{"compound": "Sc6CSe5", "space_group": "C2/m", "method": "r²SCAN", "interband part of Im ε(ω) at a photon energy of 3 eV": 4.2, "interband part of Im ε(ω) at a photon energy of 5 eV": 8.9}